Calculations on epsilon-FeSi-type NiSi(0 0 1) (6.7 Å thick layer) with vdW-DF-C09 (remark: doubtful: it includes the strain energy of another functional's geometry) yield an E<sub>surf</sub> of 1.41 J/m^2. Calculations on KAgBr<sub>2</sub>(10-10) [#164] (3.7 Å thick layer) with DFT (PBEsol) yield an E<sub>surf</sub> of 0.15 J/m^2. Calculations on hexagonal ReB<sub>2</sub>(10-10) (10.1 Å thick layer) with DFT (PBE) yield an E<sub>surf</sub> of 3.20 J/m^2. With DFT (r2SCAN), we obtain for Ag<sub>2</sub>In<sub>5</sub>(0 0 1) [#12] (7.1 Å thick layer) (remark: doubtful: it includes the strain energy of another functional's geometry) an E<sub>surf</sub> of 0.44 J/m^2. With MS2, we obtain for layered hexagonal AlN(10-10) (14.3 Å thick layer) (remark: doubtful: it includes the strain energy of another functional's geometry) an E<sub>surf</sub> of 2.04 J/m^2. Calculations on zinc blende CdTe(1 1 0) [#216] (11.5 Å thick layer) with PET-OMat-S (machine-learned potential) yield an E<sub>surf</sub> of 0.19 J/m^2. Calculations on WPb<sub>2</sub>(0001) [#180] (10.2 Å thick layer) with DFT (PBE) yield an E<sub>surf</sub> of 0.44 J/m^2. Calculations on rutile WO<sub>2</sub>(0 0 1) (5.4 Å thick layer) with DFT (PBE) yield an E<sub>surf</sub> of 1.24 J/m^2. Calculations on Au<sub>9</sub>HgSn<sub>2</sub>(1 0 0) [#5] (13.1 Å thick layer) with PBE+D3(BJ) (remark: doubtful: it includes the strain energy of another functional's geometry) yield an E<sub>surf</sub> of 1.05 J/m^2. With DFT (PBEsol), we obtain for Ni<sub>3</sub>Sn<sub>2</sub>Sb<sub>2</sub>(0 0 1) [#12] (10.1 Å thick layer) (remark: doubtful: it includes the strain energy of another functional's geometry) an E<sub>surf</sub> of 0.86 J/m^2. With PET-MAD-S 1.6 (machine-learned potential), we obtain for the (001) surface of Mg3Ru2 [P4132] (5.2 Å film) an E<sub>surf</sub> of 1.59 J/m^2. With DFT (PBEsol), we obtain for AlNbN<sub>2</sub>(11-20) [#166] (5.8 Å thick layer) an E<sub>surf</sub> of 3.01 J/m^2. With MACE-MPA-0 (machine-learned potential), we obtain for the (010) surface of MgZnO2 [Pmc21] (17.0 Å film) an E<sub>surf</sub> of 0.94 J/m^2. With PW91, we obtain for rutile TiO<sub>2</sub>(0 0 1) (4.5 Å thick layer) (remark: doubtful: it includes the strain energy of another functional's geometry) an E<sub>surf</sub> of 1.90 J/m^2. When TiO2 (rutile, P42/mnm) is measured, the mean surface energy is 2.2 J/m² (anhydrous surface). With PBE+D3(BJ), we obtain for θ-Al<sub>2</sub>O<sub>3</sub>(1 0 0) (11.4 Å thick layer) (remark: doubtful: it includes the strain energy of another functional's geometry) an E<sub>surf</sub> of 0.92 J/m^2. As measured, Al2O3 (phase not stated) has a mean surface energy of 0.905 J/m² (face). With DFT (PBE), we obtain for antifluorite Mg<sub>2</sub>Sn(1 1 1) (15.6 Å thick layer) (remark: doubtful: it includes the strain energy of another functional's geometry) an E<sub>surf</sub> of 0.44 J/m^2.